crystal	space group	case	method	remark	IP [eV]
half-Heusler TiRhSb (100) surface	-	top layer Rh, then TiSb, from the bulk band edges	DFT (r2SCAN)	-	4.44
Th(C2O4)2·2H2O (011) surface	C2/c	top layer 4 O, then O, from the bulk band edges	r²SCAN+rVV10	-	7.63
LaCrO3	Pnma	(100) surface, ending in 2 O over La, from the bulk band edges	r²SCAN+U	-	5.36
C2H8Cl2CuN4 (11-1) surface	C2/c	top layer 3 N, then H2N, from the bulk band edges	r²SCAN+rVV10	-	6.46
Ba2MnB6O12 (0001) surface	R-3	top layer Ba, then B3O6, from the bulk band edges	hybrid DFT (HSE06)	-	4.64
SrBi2Se4	R-3m	(0001) surface, ending in Se over Bi, from the bulk band edges	r²SCAN+rVV10	-	5.91
ordered Mg0.75Zn0.25Te (100) surface	P-43m	top layer half a layer of Mg, then 2 Te, from the bulk band edges	hybrid DFT (HSE06)	-	7.21
magnesium hafnium sulfide Mg6HfS8	Fm-3m	(210) surface, top layer Mg2S2 (out of Mg2HfS4), then Mg4S4, from the bulk band edges	hybrid DFT (HSE06)	-	6.34
ordered Cu2Cd0.5Zn0.5SnS4 (110) surface	P-42m	top layer CdZnSn2S4, then Cu4S4, from the bulk band edges	hybrid DFT (HSE06)	-	5.66
indium molybdenum oxide InMoO4	P21/c	(001) surface, top layer O, then O and Mo, from the bulk band edges	hybrid DFT (HSE06)	-	6.52
skutterudite IrP3	Im-3	(310) surface, ending in P (out of 3 P) over 2 Ir, from the bulk band edges	hybrid DFT (HSE06)	-	4.46
iron chromium selenide FeCr2Se4	C2/m	(110) surface, top layer half a layer of Fe, then Se, from the bulk band edges	DFT (r2SCAN)	-	5.49
SrAl2O(BO3)2 (01-12) surface	R-3c	top layer half a layer of O, then half a layer of Sr, half a layer of O and B, from the bulk band edges	DFT (r2SCAN)	-	7.41
C5H10CuO6 (100) surface	P21	top layer H (out of CuH2), then O (out of CO), H (out of HO), O (out of HO), HO, C (out of CO), O, H, CuH (out of CuH2) and H, from the bulk band edges	r²SCAN+rVV10	-	5.91
beta-BaCu4S3 (010) surface	-	top layer Ba, then 2 S, from the bulk band edges	hybrid DFT (HSE06)	-	3.07
zinc beryllium oxide ZnBe3O4	I-42m	(102) surface, top layer O, then ZnBe3O2, from the bulk band edges	hybrid DFT (HSE06)	-	7.61
magnesium niobium oxide MgNb3O8	Cm	(010) surface, top layer half a layer of MgNb3O8, then MgNb3O8, from the bulk band edges	hybrid DFT (HSE06)	-	4.13
Cs3YF6	I4/mmm	(112) surface, ending in F over 2 F, from the bulk band edges	hybrid DFT (HSE06)	-	8.42
Dy2O2(CN2)	P-3m1	(01-11) surface, top layer O, then N, from the bulk band edges	hybrid DFT (HSE06)	4f levels left out	6.43
BaSb2F12 (001) surface	P-1	top layer F, then F and F, from the bulk band edges	hybrid DFT (HSE06)	-	12.48
ordered ZnSe0.875S0.125 (110) surface	F-43m	top layer Zn4Se3S, then Zn4Se4, from the bulk band edges	hybrid DFT (HSE06)	-	6.30
magnesium manganese gallium selenide MgMnGa4Se8	P-4	(110) surface, top layer half a layer of Ga2Se4, then MgMnGa2Se4, from the bulk band edges	r²SCAN+rVV10	-	6.68
La2NiO3F2 (110) surface	Cccm	top layer La, then F, from the bulk band edges	r²SCAN+U	-	3.37
ordered AgIn0.5Al0.5Se2 (110) surface	I-4	top layer Se, then AgIn, from the bulk band edges	hybrid DFT (HSE06)	-	6.17